First-principles data

PBE+D3(BJ) predicts that N substituting for S (next to 3 Ta) in TaMoS2Se2 (space group P3m1) (1 in 8) has a substitution energy of 1.13 eV.
MACE-MPA-0 (machine-learned potential) predicts that Ti_{Hf} in tetragonal hafnium oxide (+0.5% biaxial strain in the (001) plane, 1/8 doping) has a substitution energy of 1.78 eV.
GGA-PBE gives Ge_{Bi} in Al3BiO6 (space group R3) (sublattice concentration 1/4) a substitution energy of 0.33 eV.
GGA-PBEsol predicts that N_{O} in rutile-type iridium oxide (sublattice concentration 1/16) has a substitution energy of 1.65 eV.
PBEsol+D3(BJ) gives Zn substituting for Al (site 1 of 5) in Ga2Al5As5Sb2 (space group Cm) (1 in 15) (remark: doubtful: it includes the strain energy of another functional's geometry) a substitution energy of 0.84 eV.
GGA-PBE predicts that Bi_{Te} (site 1 of 4) in Sb4SeSTe4 (space group P1) (sublattice concentration 1/12) has a substitution energy of 0.49 eV.
rev-vdW-DF2 predicts that Cl_{Se} (site 3 of 4) in PtSSe (space group P3m1) (sublattice concentration 1/12) has a substitution energy of 0.23 eV.
GGA-PBEsol predicts that Te_{Cl} in Rb2ClI (space group P4/mmm) (sublattice concentration 1/8) has a substitution energy of 3.23 eV.
PET-OMat-S (machine-learned potential) gives Ge_{Si} (10-fold site) in CuCoSi4 (space group R-3m) (+4.5% biaxial strain in the (0001) plane (cubic {111}), 1 in 16 substituted) a substitution energy of 0.33 eV.
GGA-PBEsol gives Cl_{Te} in a sheet of HfSeTe (sublattice concentration 1/12) (remark: doubtful) a substitution energy of -1.26 eV.
rev-vdW-DF2 predicts that Mg_{Sb} (next to 3 S and 3 Te) in GeSb2S2Te2 (space group R3m) (sublattice concentration 1/8) has a substitution energy of -1.82 eV.
WC predicts that P_{O} in hexagonal lithium peroxide (space group P6_3/mmc) (sublattice concentration 1/16) (remark: doubtful: it includes the strain energy of another functional's geometry) has a substitution energy of 3.37 eV.
GGA-PBEsol predicts that Nb_{Re} in cubic rhenium trioxide (sublattice concentration 1/8) (remark: doubtful) has a substitution energy of -3.15 eV.
GGA-PBE gives Cd substituting for Al (site 1 of 3) in InAlN2 (space group P3m1) (1 in 9) a substitution energy of 4.33 eV.
PBE+D3 gives Cl_{O} (site 3 of 3) in GeSn3O8 (space group Immm) (sublattice concentration 1/16) (remark: doubtful: it includes the strain energy of another functional's geometry) a substitution energy of 3.21 eV.
GGA-PBEsol gives Si substituting for Al in AlGa3P4 (space group P-43m) (1 in 4) (remark: doubtful) a substitution energy of 1.62 eV.